hexagonal MoSSe [No. 186], neutral Mo vacancy, 24-atom host supercell by HSE03 (remark: doubtful: the step to a band edge, which was taken from another method's bands, may not hold here) => calculated highest occupied to lowest unoccupied eigenvalue gap 0.000 eV
monoclinic In<sub>5</sub>P<sub>4</sub>As [No. 8] by DFT (LDA) => calculated highest occupied to lowest unoccupied eigenvalue gap 0.138 eV
rock-salt SnTe [Fm-3m], neutral Te-on-Sn antisite, 32-atom cell by DFT-r2SCAN => calculated highest occupied to lowest unoccupied eigenvalue gap 0.000 eV
CdHgSTe [P3m1], P substituting for S (next to 1 Cd and 3 Hg), 1 in 8 by DFT-PBEsol (remark: doubtful: the moment doesn't fit the electron count, so bands are partly filled on this k-mesh) => calculated highest occupied to lowest unoccupied eigenvalue gap 0.000 eV